Q: What does r²SCAN give for Ac3Ga5SiO14 (P3)?
A: The mean atoms-in-molecules (AIM) basin volume for Ga is 8.0 Å^3, the mean atoms-in-molecules (AIM) basin volume for Ac is 21.9 Å^3, the mean atoms-in-molecules (AIM) basin volume for Si is 2.9 Å^3 and the mean atoms-in-molecules (AIM) basin volume for O is 14.3 Å^3.